Simulation summary

PBEsol on r2SCAN+rVV10 geometries gives a CoAl(001)/PbZr0.5Ti0.5O3(001)/CoAl(001) capacitor (P4mm film, Co-terminated electrodes) under short-circuit boundary conditions (17 cation planes thick, ending in (Zr,Ti)O2, ordered alloy, CsCl-type CoAl strained to fit the film, abrupt single-domain model) (remark: not checked against measurements; sensitive to spin; a band edge is near the Fermi level in r2SCAN+rVV10, so carriers may spill into the film) an out-of-plane electric field in the film (negative if it opposes the polarization) of -3.4 MV/cm.